DFT results

## Ca2MgCdF8 (space group Pmm2, no. 25)
PET-MAD-S 1.6+D3(BJ) (machine-learned potential) results
remark: doubtful: the cell and its end members may not have kept one structure
energy of mixing ΔE_mix (reference states: CaCdF4 and CaMgF4, both in space group Pmmn): 5.655 meV per atom